Simulation summary

When Cu2CdSiTe2S2 in C2 (300 K) is calculated with r2SCAN meta-GGA, the median phonon mean free path for heat conduction is 130 nm, the thermal-conductivity-weighted median phonon group velocity is 2.3 km s⁻¹ and the thermal-conductivity-weighted median phonon lifetime is 47 ps. We ran r2SCAN meta-GGA on RhBO3 in R-3c (600 K) and found that its median phonon mean free path for heat conduction is 67 nm, its thermal-conductivity-weighted median phonon group velocity is 4.5 km s⁻¹ and its thermal-conductivity-weighted median phonon lifetime is 13 ps. When Sr2CaWO6 in P21/c (at 600 K) is calculated with r2SCAN meta-GGA, the median phonon mean free path for heat conduction is 12 nm, the thermal-conductivity-weighted median phonon group velocity is 2.9 km s⁻¹ and the thermal-conductivity-weighted median phonon lifetime is 3.6 ps. We ran r2SCAN meta-GGA on orthorhombic lanthanum indate (300 K) and found that its median phonon mean free path for heat conduction is 39 nm, its thermal-conductivity-weighted median phonon group velocity is 2.6 km s⁻¹ and its thermal-conductivity-weighted median phonon lifetime is 12 ps. We ran r²SCAN+rVV10 on ZrSe2S in P21/m (600 K) and found that its median phonon mean free path for heat conduction is 4.3 nm, its thermal-conductivity-weighted median phonon group velocity is 2.1 km s⁻¹ and its thermal-conductivity-weighted median phonon lifetime is 2.1 ps. We ran r²SCAN+U on ZnCoSi2O6 in C2/c (600 K) and found that its median phonon mean free path for heat conduction is 12 nm, its thermal-conductivity-weighted median phonon group velocity is 3.3 km s⁻¹ and its thermal-conductivity-weighted median phonon lifetime is 3.2 ps. When orthorhombic Fe3B in Pnma (at 600 K) is calculated with r2SCAN meta-GGA, the median phonon mean free path for heat conduction is 14 nm, the thermal-conductivity-weighted median phonon group velocity is 3.4 km s⁻¹ and the thermal-conductivity-weighted median phonon lifetime is 3.8 ps. We ran r2SCAN meta-GGA on Sr2BiScO6 in P21/c (300 K) and found that its median phonon mean free path for heat conduction is 55 nm, its thermal-conductivity-weighted median phonon group velocity is 3.1 km s⁻¹ and its thermal-conductivity-weighted median phonon lifetime is 13 ps. When Nb2NiSe2S4 in C2/m (300 K) is calculated with r²SCAN+rVV10, the median phonon mean free path for heat conduction is 91 nm, the thermal-conductivity-weighted median phonon group velocity is 2.9 km s⁻¹ and the thermal-conductivity-weighted median phonon lifetime is 25 ps. We ran r²SCAN+rVV10 on BaSbSe2F in P-1 (300 K) and found that its median phonon mean free path for heat conduction is 11 nm, its thermal-conductivity-weighted median phonon group velocity is 1.4 km s⁻¹ and its thermal-conductivity-weighted median phonon lifetime is 8.9 ps. When Sr3UZr2N6 in C2/m (600 K) is calculated with r2SCAN meta-GGA, the median phonon mean free path for heat conduction is 19 nm, the thermal-conductivity-weighted median phonon group velocity is 3.2 km s⁻¹ and the thermal-conductivity-weighted median phonon lifetime is 5.4 ps. We ran r2SCAN meta-GGA on strontium orthosilicate in Fddd (600 K) and found that its median phonon mean free path for heat conduction is 8.8 nm, its thermal-conductivity-weighted median phonon group velocity is 2.7 km s⁻¹ and its thermal-conductivity-weighted median phonon lifetime is 2.8 ps. When SrCa2WN4 in Pbca (at 600 K) is calculated with r2SCAN meta-GGA, the median phonon mean free path for heat conduction is 17 nm, the thermal-conductivity-weighted median phonon group velocity is 2.5 km s⁻¹ and the thermal-conductivity-weighted median phonon lifetime is 5.3 ps. We ran r²SCAN+U on FeSbO4 in Cmmm (at 300 K) and found that its median phonon mean free path for heat conduction is 59 nm, its thermal-conductivity-weighted median phonon group velocity is 4.0 km s⁻¹ and its thermal-conductivity-weighted median phonon lifetime is 14 ps. When tolovkite (IrSbS) in P213 (at 600 K) is calculated with r2SCAN meta-GGA, the median phonon mean free path for heat conduction is 64 nm, the thermal-conductivity-weighted median phonon group velocity is 2.7 km s⁻¹ and the thermal-conductivity-weighted median phonon lifetime is 22 ps. When MnGaSe3 in Cmc21 (600 K) is calculated with r²SCAN+rVV10, the median phonon mean free path for heat conduction is 11 nm, the thermal-conductivity-weighted median phonon group velocity is 1.7 km s⁻¹ and the thermal-conductivity-weighted median phonon lifetime is 6.3 ps. When magnesium gallium selenide in R-3m (300 K) is calculated with r²SCAN+rVV10, the median phonon mean free path for heat conduction is 43 nm, the thermal-conductivity-weighted median phonon group velocity is 2.1 km s⁻¹ and the thermal-conductivity-weighted median phonon lifetime is 17 ps. When MgNiCoF6 in P-31c (600 K) is calculated with r²SCAN+U, the median phonon mean free path for heat conduction is 12 nm, the thermal-conductivity-weighted median phonon group velocity is 3.1 km s⁻¹ and the thermal-conductivity-weighted median phonon lifetime is 3.6 ps. We ran r2SCAN meta-GGA on chromium nitride in P63/mmc (600 K) and found that its median phonon mean free path for heat conduction is 54 nm, its thermal-conductivity-weighted median phonon group velocity is 5.0 km s⁻¹ and its thermal-conductivity-weighted median phonon lifetime is 9.7 ps. When HfGeS3 in Pnma (300 K) is calculated with r²SCAN+rVV10, the median phonon mean free path for heat conduction is 22 nm, the thermal-conductivity-weighted median phonon group velocity is 1.8 km s⁻¹ and the thermal-conductivity-weighted median phonon lifetime is 11 ps. We ran r2SCAN meta-GGA on Gd2GeO5 in P21/c (300 K) and found that its median phonon mean free path for heat conduction is 15 nm, its thermal-conductivity-weighted median phonon group velocity is 2.6 km s⁻¹ and its thermal-conductivity-weighted median phonon lifetime is 5.7 ps. We ran r²SCAN+U on Fe(PO4)F in C2/c (at 600 K) and found that its median phonon mean free path for heat conduction is 5.4 nm, its thermal-conductivity-weighted median phonon group velocity is 3.0 km s⁻¹ and its thermal-conductivity-weighted median phonon lifetime is 1.6 ps. We ran r2SCAN meta-GGA on alpha-lanthanum disulfide (600 K) and found that its median phonon mean free path for heat conduction is 8.9 nm, its thermal-conductivity-weighted median phonon group velocity is 2.5 km s⁻¹ and its thermal-conductivity-weighted median phonon lifetime is 3.4 ps. We ran r2SCAN meta-GGA on BaPt2S4 in P21/m (300 K) and found that its median phonon mean free path for heat conduction is 28 nm, its thermal-conductivity-weighted median phonon group velocity is 1.8 km s⁻¹ and its thermal-conductivity-weighted median phonon lifetime is 15 ps.